C$_4$H$_{12}$Ag$_2$N$_4$O$_8$Pt [P2$_1$/c], pressure: 2 GPa
functional: r2SCAN+D3(BJ)
average electron effective mass: 1.98 m₀

C$_5$H$_5$NO$_3$S [P2$_1$/c], pressure: 6 GPa
functional: r2SCAN+rVV10
average electron effective mass: 1.58 m₀

BiSeI [P2$_1$/m], +1% (100) biaxial strain
functional: mBEEF
average electron effective mass: 0.28 m₀

BaAg$_2$O$_2$ [I4$_1$/amd]
functional: r²SCAN
average electron effective mass: 0.89 m₀

Ba$_4$GaTaO$_8$ [Cmmm]
functional: mBJ
average electron effective mass: 1.25 m₀

C$_4$H$_5$IN$_2$O [P$\bar{1}$]
functional: N12
remark: doubtful
average electron effective mass: 1.57 m₀

MgSn2Se3 [C2/c]
functional: vdW-DF-cx
remark: doubtful: the gap is so narrow that the bands may be inverted
average electron effective mass: 0.19 m₀

NaAlO$_2$ [P6$_3$/mmc]
functional: WC
average electron effective mass: 0.37 m₀

LaSnO$_2$Br [I4mm]
functional: GGA-PBEsol
average electron effective mass: 0.46 m₀

C6H14Fe2N4O4Te2 [P-1]
functional: r2SCAN+rVV10
remark: doubtful
average electron effective mass: 6.96 m₀

BeCN$_2$ [I$\bar{4}$2d], -0.75% (001) biaxial strain
functional: GLLB-SC
remark: doubtful: the differences between the cells may be largely numerical noise or rounding
average electron effective mass: 0.96 m₀

Pb$_4$H$_6$Cl$_{10}$Si$_4$ [P$\bar{1}$]
functional: rVV10
average electron effective mass: 0.72 m₀

Al$_7$PSb$_6$ [I$\bar{4}$m2]
functional: r²SCAN
average electron effective mass: 0.27 m₀

Ba2FeNbO6 [Fm-3m]
functional: r²SCAN
remark: doubtful
average electron effective mass: 0.72 m₀

Ca$_3$MgMo$_4$O$_{16}$ [C2], strained +3% in shear between [001] and [010]
functional: r²SCAN
remark: doubtful
average electron effective mass: 5.14 m₀

C$_2$H$_6$N$_4$Se$_2$ [P2$_1$/c], (001) plane strained biaxially by +1.5%, remaining dimensions unchanged
functional: HSE06+D3(BJ)
average electron effective mass: 2.88 m₀

C$_3$H$_5$N$_9$ [P$\bar{1}$], -1% (001) biaxial strain
functional: HISS
average electron effective mass: 1.95 m₀

Ca2NiPdO6 [R3]
functional: r²SCAN
remark: doubtful
average electron effective mass: 4.61 m₀

H$_8$N$_2$ClF [F$\bar{4}$3m], pressure: 2.5 GPa
functional: GGA-PBEsol
average electron effective mass: 0.43 m₀

Pb$_2$SnZnS$_4$ [Pm], pressure: 4 GPa
functional: LDA
average electron effective mass: 0.42 m₀

Rb$_2$CaMgSb$_2$ [P$\bar{4}$m2], +1% strain along the [001] axis, no transverse cell relaxation
functional: r²SCAN
average electron effective mass: 0.19 m₀

KHg$_2$F$_5$ [Immm]
functional: GGA-PBEsol
average electron effective mass: 0.42 m₀

8H-SiC [P6$_3$mc], -2.4% (11$\bar{2}$0) biaxial strain
functional: LDA
average electron effective mass: 0.38 m₀
experiment: unstrained SiC (α, wurtzite, P63mc): electron mass 0.6 m_e

Ba2La2O5 [P4/mmm]
functional: r²SCAN
average electron effective mass: 0.45 m₀

CsNbO$_3$ [P4mm]
functional: SCAN+rVV10
remark: doubtful
average electron effective mass: 0.52 m₀

Mg3TeSe2 [Immm], +2% biaxial strain in the (010) plane
functional: r²SCAN
average electron effective mass: 0.28 m₀

C$_{18}$H$_4$F$_4$N$_4$S$_4$ [P$\bar{1}$], pressure: 2 GPa
functional: r2SCAN+rVV10
remark: doubtful
average electron effective mass: 1.49 m₀

CSe2 [P42/mnm], at 3 GPa
functional: SOGGA
average electron effective mass: 0.62 m₀

CS$_2$ [Cmce], pressure: 4 GPa
functional: HISS
average electron effective mass: 0.81 m₀

In$_2$Ga$_3$P$_4$As [Cm], pressure: 4 GPa
functional: GGA-PBEsol
average electron effective mass: 0.09 m₀

CsBrF$_2$ [R$\bar{3}$m]
functional: SCAN
remark: doubtful: it relaxed to a cell whose proportions differ from the given one's by over 8%
average electron effective mass: 1.30 m₀

In$_3$AsS$_3$ [Cm]
functional: v2-sregTM
average electron effective mass: 0.13 m₀